Simulation summary

According to DFT (r2SCAN), Ca2CrP3 (space group #2) (-2% (001) biaxial strain) has a mean atomic volume of 19.9 Å³/atom.